Zr3Ga in Pm-3n was studied in DFT (r2SCAN), where its density of states N(E) averaged over approximately E_F ± 0.2 eV equals 1.033 states/eV per atom, its isotropic shear modulus μ (Hill approximation) equals 55.85 GPa, its Hill-averaged Young's modulus equals 142.3 GPa, its elastic stiffness coefficient c11 equals 196.8 GPa, its elastic stiffness coefficient c12 equals 58.84 GPa and its elastic stiffness coefficient c44 equals 48.48 GPa. B4N2PAs in R3m, No. 160 was studied in DFT-PBEsol, where its cell volume per atom equals 9 Å³/atom.